Computed values

## Zr0.629Hf0.371S2 (space group P-3m1), random alloy
HSE results
calculated band-gap energy: 1.72 eV

## baddeleyite-type HfO2, vacancy–vacancy complex (Va_O–Va_Hf)
r²SCAN results
remark: v_Hf–v_O(-4) may not be converged
transition level (-3/-4) above E_v: 4.87 eV

## ZnS0.077O0.923 (space group F-43m), random alloy
r²SCAN results
energy of mixing: 24.8 meV atom⁻¹
interaction parameter Ω: 0.698 eV per shared site
density ρ: 5.60 g/cm^3
unit-cell volume increase over the Vegard value: -0.4 %

## D022 HfAl3 (112) surface, top layer HfAl3, then HfAl3
r²SCAN results
surface energy: 1.64 J/m²

## antiperovskite Sc3SnC (111) surface, top layer C, then Sc3Sn and, on the other side, top layer Sc3Sn, then C
r²SCAN results
average surface energy of the two slab faces: 1.97 J/m²
half the trace of the mean surface stress tensor (tensile positive): 0.4 N/m

## TlBe2(BO3)F2 (0001) surface (space group R32), top layer half a plane of Tl, then F
r²SCAN results
surface energy: 0.26 J/m²

## ordered AgIn0.5Ga0.5Se2 (space group I-4), magnesium incorporated on the gallium sublattice, Δμ at the growth limit of lowest defect ΔH_f
r²SCAN+rVV10 with HSE06 band edges results
formation energy for E_F in the middle of the band gap: 0.49 eV

## MgCd2Se2S (space group Cmc21), vacant cadmium site
r²SCAN+rVV10 with HSE06 band edges results
double acceptor level (-1/-2) above E_v: 1.44 eV
double acceptor level (-1/-2) below E_c: 1.02 eV